Compound; Case; Functional; Remark; Result
Pca2₁ HfO₂ with 25% Ce on the cation sites; 0 GPa, Hf₂₄Ce₈O₆₄ quasirandom supercell, single configuration, single domain, 1-axis on the long axis, 3-axis on the polarization vector as defined from cubic fluorite; LDA; not checked against measurements; "e33 piezoelectric coefficient -1.06 C/m2; e31 piezoelectric coefficient -0.20 C/m2; e32 piezoelectric coefficient -0.71 C/m2; e15 piezoelectric coefficient 0.07 C/m2; e24 piezoelectric coefficient 0.78 C/m2"
reaction Al(hfac)I* → Al(hfac)* + I* on Al-terminated θ-CuAl2(001); hfac: hexafluoroacetylacetonate; harmonic transition-state theory on rev-vdW-DF2; this method missed its lab check on barriers; "log₁₀ of the forward rate constant kf (s⁻¹) at 200 °C 6.1; log₁₀ of the forward rate constant kf (s⁻¹) at 300 °C 7.4; log₁₀ of the forward rate constant kf (s⁻¹) at 400 °C 8.2; log10 of the reverse rate coefficient in s⁻¹ per surface site at 300 °C, for unit coverages of the reacting species 12.0"
Si0.5Ge0.5(100)-(2×1), with one Cl on each dimer atom; reaction Cl* + Si2H6 → SiH3* + SiH3Cl, 1.22 nm² cell, gas at 10 Pa; transition-state theory on HSE06-D3(BJ)//r2SCAN+rVV10; "r2SCAN+rVV10 missed its lab check on sticking probabilities; a lower, reacted state exists; one random arrangement of the alloy; with estimated vibrations"; log10(k/s⁻¹) from the adsorbed state at 250 °C -6.1
clean surface of Al₂O₃ in the amorphous phase; "surface Al atom (bonded to 5 O; 2.4 Å below the adsorbate-free surface's top heavy atom) beside reacted AlMe2Cl (split into C2H6Al (on Al and O) and Cl (on Al)), surface coverage 0.90 nm⁻²"; PBEsol ΔSCF on r2SCAN+rVV10 geometries; "its lab check passed, but had no case like this; one small patch, and a learned potential made the glass; other products may be lower"; Al 2p3/2 chemical shift referenced to the substrate's own Al 2p3/2 line 0.04 eV
Zn at the Σ13 (314̄0)[0001] symmetric tilt grain boundary in hcp Ru; areal solute density 1/0.83 nm⁻²; RPBE; "only its sign in r2SCAN was checked against measurements; the host has moments that may be an artifact"; change in Griffith work of interfacial separation per solute atom (Rice-Wang, negative if embrittling), solute at the energetically preferred site on either fracture surface -1.20 eV
AlH(acac) adsorbed on Al/Ni-terminated NiAl(110); acac: acetylacetonate; optB88-vdW//rev-vdW-DF2; the same calculation in rev-vdW-DF2 missed its lab check; energy of formation from Al(s), CH₄(g), H₂O(g) and H₂(g) 2.15 eV
reaction MoO₂(CH₃)F* + H* → MoO₂F* + CH₄* on the Mo(110) surface; -; r2SCAN+rVV10//rev-vdW-DF2; "the same calculation in rev-vdW-DF2 missed its lab check; the saddle is only one stage's, and another may be higher; DFT didn't follow the whole path"; reaction barrier referenced to the separately adsorbed reactants 0.83 eV
SrTiO₃ with an amorphous structure; reaction Sr-O + H2O → Sr-OH + H-O of one molecule with one Sr-O bond, for cleavage of one typical Sr–O bond of length 2.59 Å, Sr center bound to 7 O, departing O bound to 1 Ti and 3 Sr, angles at O of 89°, 97° and 110° to the bond; transition-state theory on r2SCAN+rVV10; "not checked against measurements; a learned potential made the glass; other bonds change too; the search is unsure in glasses with a metal; the attacked bond doesn't fully break; no tunnelling or back reaction"; "decadic logarithm of the rate coefficient in s⁻¹ for a molecule in the site neighbouring the bond at 400 °C 12.5; log10(r/s⁻¹) for the per-bond rate r at 400 °C and an equilibrium gas pressure of 1 bar 4.0; decadic logarithm of the rate coefficient in s⁻¹ for a molecule in the site neighbouring the bond at 900 °C 13.1; log10(r/s⁻¹) for the per-bond rate r at 900 °C and an equilibrium gas pressure of 1 bar 4.4"